formula, symmetry, case, theory, remark, result
Cu2CdSnS2Se2, "C2, monoclinic", +0.75% (001) biaxial strain, DFT-PBEsol, -, atomic volume 22.4 Å^3/atom
ordered RhBiSe0.75S0.25, "R3, rhombohedral", -0.8% strain applied along the [11-20] axis, DFT-r2SCAN, -, atomic volume 20.8 Å^3/atom
Ga3VO7, R3m, -, r2SCAN+rVV10, -, formation energy per atom -2.24 eV atom⁻¹
ordered Mg0.25Cd0.25Zn0.5, "I-4m2, tetragonal", -, WC, -, electronic density of states near the Fermi level (within about 0.2 eV) 0.321 states/eV per atom; avg. Fermi velocity v_F 11.88 10⁵ m/s
LaIrCuZn, "R3m, rhombohedral", -, MACE-MPA-0 (machine-learned potential), -, C44 21.52 GPa; polycrystalline Poisson's ratio ν (Hill average) 0.333; v_L (polycrystal) 3.453 km/s; transverse acoustic velocity v_T in polycrystalline form 1.730 km/s; Debye temperature from elastic constants 211.9 K
Rh2In2Sn, "P-3m1, trigonal", +1.5% (0001) biaxial strain, SevenNet-l3i5 (machine-learned potential), without LO-TO splitting, maximum zone-center phonon frequency (no LO-TO splitting) 176 cm-1
B20 cobalt monosilicide, "P2_13, cubic", -1.2% strain applied along the [110] axis, DFT-r2SCAN, -, computed E_g 0.00 eV
Ag2CdSnS4, I-42m, -, DFT-r2SCAN, -, highest zone-center phonon frequency of the computed cell 335.8 cm-1
GaAlNAs, "P3m1, trigonal", -, DFT-PBEsol, -, lowest zone-center optical phonon frequency (negative if imaginary) 47.43 cm-1
SbSe2S3F, P1, -, HISS, -, computed E_g (direct) 1.860 eV
RuPt3Ni2, "P3m1, trigonal", -, DFT-PBEsol, without LO-TO splitting, maximum zone-center phonon frequency (no LO-TO splitting) 273 cm-1
Cs4Li4PoTe3, "I4mm, tetragonal", -, r2SCAN+D3(BJ), -, computed E_g (direct) 2.690 eV